Simulation summary

With r2SCAN, we obtain for LiTi2Ir3 (P-3m1) a V/N of 13.9 Å³ per atom.